{"formula": "beta-Ga2O3 (010) (clean surface)", "case": "F atom (bonded to C; F-C 1.32 Å; one of 3 alike) of intact adsorbed hexafluoroacetylacetone (enol), coverage 0.73 per nm²", "xc": "r2SCAN on r2SCAN+rVV10 geometries", "remark": "the surface is metastable, as it has a lower form; at best metastable, as a reacted form is lower; a bond of the surface opens", "net Bader charge of the fluorine atom in the ground state [e]": -0.66, "final-state Bader charge of F, including the core-hole charge [e]": 0.07, "increase in the adsorbate's Bader electron population with the core hole (an overestimate of the charge transfer)": 0.14, "max–min spread in initial-state F 1s chemical shifts among like atoms [eV]": 0.30}
{"formula": "Ru atom inserted into amorphous TeO2", "case": "mean over cells' lowest sites", "xc": "HSE06 on r2SCAN geometries", "remark": "not checked against measurements; a learned potential made the glass", "(4+/3+) level relative to the valence band maximum [eV]": 1.41, "(3+/+) level relative to the valence band maximum [eV]": 1.79, "(+/0) level relative to the valence band maximum [eV]": 2.45, "(0/-) level relative to the valence band maximum [eV]": 2.65}
{"formula": "HfO2(-111) (monoclinic, hydroxylated, 2.3 terminal OH nm⁻² + 2.3 bridging OH nm⁻²)", "case": "N atom (in C8H24N4Ta; bonded to 2 C and Ta, and to Hf of the surface) of the adsorbed product of the step O-H* + Ta(NMe2)5 → O-Ta(NMe2)4* + HNMe2, coverage 0.76 per nm²", "xc": "r2SCAN+rVV10", "remark": "the product may have lower forms", "shortest N–C bond length [Å]": 1.46, "distance from N to its farthest bonded C neighbor [Å]": 1.47, "interatomic distance between bonded N and Ta atoms [Å]": 2.29, "distance from adsorbate N to the bonded surface Hf atom [Å]": 2.36, "Δz above the uppermost heavy atom of the adsorbate-free surface [Å]": 0.8}
{"formula": "Ni", "sg": "#225", "case": "(557) facet, unreconstructed, vicinal to (111)", "xc": "r2SCAN+rVV10 on rescaled PBEsol geometries", "remark": "not checked against measurements", "surface formation energy [J m⁻²]": 2.65, "experiment": "Ni (Fm-3m): mean surface energy 2.28 J/m² (crystal-vapor)"}